r²SCAN predicts that a sheet of CoI₂ (in the CdI₂ lattice) has a nearest-neighbor distance averaged over all atoms of 2.877 Å, a separation of the outermost nuclei along the surface normal of 2.934 Å and an average distance from the Co site to its 6 nearest neighbors of 2.877 Å.
PBEsol gives CaAg₂PbSSe₃ [P1] (under 1 GPa) a maximum first-shell bond length around selenium of 3.241 Å and a volume change of -2.603 %.
GAM gives Ag₂CrS₂F [P3̄m1] (moments aligned ↑↑↓↓) a largest single-site spin moment (m_max) of 3.219 Bohr magnetons and a magnetic energy difference ΔE vs. the FM-start calculation of 87.06 meV per Cr atom.
r²SCAN gives ScAl₃N₄ [R3m] (-1.5% isotropic strain within the (112̄0) plane) (remark: doubtful) a CBM effective mass of 1.11 m0.
HSE06 predicts that ScSi₂ [I4₁/amd] (remark: doubtful: it includes the strain energy of another functional's geometry) has an E_f of -0.38 eV/atom.
r²SCAN predicts that HfNb₅CrN₇ [I4mm] has a lattice parameter a of 3.089 Å, a lattice parameter c of 31.28 Å, a calculated density of 8.823 g/cc and a nearest-neighbor distance averaged over all atoms of 2.164 Å.
PBEsol+DMFT gives HfPtVS6 [P312] (on the lattice of HfZrVS6) a largest screened d-shell local moment in the paramagnetic phase of 1.153 Bohr magnetons, a largest unscreened (instantaneous) d-shell local moment of 1.953 Bohr magnetons and a mass enhancement factor of 2.107.
PBEsol predicts that Cu₂CdS₄ [I4₁/a] has a near-Fermi-level density of states (DOS, window half-width ≈ 0.4 eV) of 0.327 states/eV per atom.
rSCAN gives TaMn₂AlB₄ [Pmmm] a near-Fermi-level density of states (DOS, window half-width ≈ 0.2 eV) of 0.448 states/eV per atom, an electron spin polarization in an energy window around EF of -61.34 % and a largest single-site spin moment (m_max) of 2.517 Bohr magnetons.
GAM gives Ti₂Ta₅ [I4/mmm] a near-Fermi-level density of states (DOS, window half-width ≈ 0.2 eV) of 1.714 states/eV per atom.
BLYP predicts that PtF₄ [I4₁md] (+1.5% axial strain in the [110] direction) has an energy relative to the unstrained structure of -0.214 meV per atom and an applied uniaxial stress (σ > 0 for tension) of 0.224 GPa.
BEEF-vdW predicts that La₈As₂Te₄SeS [C2/m] has an E_f of -1.74 eV/atom.
HSE06 gives YNi₂TaO₆ [R3] an elastic tensor component C33 of 238.7 GPa, an elastic tensor component C44 of 80.34 GPa, a largest single-site spin moment (m_max) of 1.722 Bohr magnetons, a ν_VRH of 0.308, a polycrystalline longitudinal sound velocity of 6.177 km s⁻¹ and a transverse acoustic velocity vT in polycrystalline form of 3.252 km s⁻¹.
rev-vdW-DF2 gives HfTiZr2Se8 [C2] an E_f of -1.30 eV/atom.
HSE06 predicts that PbSnHgTe₃ [Imm2] (remark: doubtful: it includes the strain energy of another functional's geometry) has an E_f of -0.24 eV/atom.
SCAN0 gives MgSc₂SnO₆ [P3̄m1] a strong-absorption onset (α = 10 μm⁻¹) of 5.704 eV, a reflectance R at λ = 589 nm of 9.953 %, a RI at 589 nm of 1.922, an imaginary part of the refractive index at 589 nm of 0.000, a RI at 193 nm of 2.216 and an imaginary part of the refractive index at 193 nm of 0.321.
MS-B86bl gives Mg4MnPd5 [P4/mmm] (remark: not the ground state; doubtful) a near-Fermi-level density of states (DOS, window half-width ≈ 0.2 eV) of 0.298 states/eV per atom.
vdW-DF-cx predicts that In₃B₃N₄As₂ [Amm2] (remark: doubtful: it includes the strain energy of another functional's geometry) has an E_f of 0.05 eV/atom.
PBEsol gives In4Al3P5As2 [R3m] (+1% uniaxial strain along [11-20]) an average volume per atom of 24.0 Å³ per atom.
LDA predicts that TiNi₂Zn [P4/mmm] has a bulk modulus B0 of 201 GPa.
r2SCAN+D3(BJ) gives CaCu₃O₄ [Cmmm] (-0.5% axial strain in the [010] direction) a calculated bandgap energy of 0.41 eV.
WC gives Li₄TiS₄ [I4̄2m] a Debye temperature from elastic wave velocities of 311.8 K.
BEEF-vdW gives PtBiSe [Pmn21] an average volume per atom of 25.1 Å³ per atom.
PBEsol gives InScZnO₄ [R3m] (+1% isotropic strain within the (0001) plane) an average volume per atom of 12.7 Å³ per atom.